{"compound": "InGaAlN3", "space_group": "P3m1", "system": "-3% biaxial strain in the (11-20) plane", "method": "r2SCAN", "lowest optical phonon at the zone centre (negative if imaginary) [cm⁻¹]": 89.35, "mean lattice thermal conductivity at 300 K [W/(m K)]": 70.40, "lattice thermal conductivity across the c axis at 300 K [W/(m K)]": 85.66, "lattice thermal conductivity along the c axis at 300 K [W/(m K)]": 39.87, "mean lattice thermal conductivity at 300 K with a single isotope of each element [W/(m K)]": 72.41}